Computed values

Calculations on Rh interstitial in a-Nb2O5 (charge -1, mean over cells' lowest sites) with DFT (r2SCAN) (remark: a learned potential made the glass) yield a net Bader charge of Rh of 0.22 e and a total magnetic moment of 0.0 μ_B.
Calculations on Rh interstitial in a-GeSe2 (charge +3, mean over cells' lowest sites) with DFT (r2SCAN) (remark: a learned potential made the glass; the guest binds to a flaw of the glass in some cells) yield a net Bader charge of Rh of 0.10 e and a total magnetic moment of 0.0 μ_B.
With DFT (r2SCAN), we obtain for an extra Rh atom in hydrogenated amorphous silicon carbonitride (SiCN:H) with 21% H (charge +2, mean over cells' lowest sites) (remark: the glass is a bond-switching model; the guest binds to a flaw of the glass in some cells; charge or spin leaves the guest in some cells) a net Bader charge of Rh of -0.12 e and a total magnetic moment of 1 μ_B.